{"formula": "B2CTe", "sg": "#156", "case": "two-dimensional (2D) nanosheet, 1 ML", "xc": "DFT-LDA", "ΔH_f [eV/atom]": 0.87}
{"formula": "CaMgSi", "sg": "#187", "xc": "DFT (PBEsol)", "ΔH_f [eV/atom]": -0.26}
{"formula": "Ti6NbMoCo16", "sg": "#121", "xc": "DFT (PBE)", "remark": "doubtful: it includes the strain energy of another functional's geometry", "ΔH_f [eV/atom]": -0.23}
{"formula": "ZrPt2Se3Te3", "sg": "Cm", "case": "sheet, 1 layer", "xc": "rev-vdW-DF2", "ΔH_f [eV/atom]": -0.49}
{"formula": "In4AlP5", "sg": "Imm2", "xc": "PBE+D3", "remark": "doubtful: it includes the strain energy of another functional's geometry", "ΔH_f [eV/atom]": -0.32}
{"formula": "MgPtO2", "sg": "#166", "xc": "MACE-MPA-0 (machine-learned potential)", "ΔH_f [eV/atom]": -1.62}
{"formula": "LiCuO2", "sg": "#12", "xc": "DFT (PBEsol)", "ΔH_f [eV/atom]": -1.16}
{"formula": "ZnCdGa4O8", "sg": "#216", "xc": "DFT-LDA", "ΔH_f [eV/atom]": -2.08}